First-principles data

- TaCo2Al5 in No. 139, pressurized to 6 GPa: r²SCAN lattice constant a 3.851 Å, lattice constant c 14.05 Å, density 6.911 g/cm³, mean distance to the nearest neighbour 2.451 Å
- Y3PdNiCuGa3 in No. 174: TM volume 18 Å³/atom
- Ba8Cu3Au3Zn2 in P1: SevenNet-l3i5 (machine-learned potential) volume 34 Å³/atom
- BaCuBi in No. 194: HSE calculated smallest direct gap 0.397 eV